r²SCAN gives Hf3N2O3 (space group Cmcm) (under uniaxial strain of -2.25% in the [100] direction, other dimensions fixed) a me* of 0.90 m_e. LDA predicts that ZrSn3C4 (space group P-43m) (+1.5% uniaxial strain along [001], other dimensions held) has a me* of 0.39 m_e.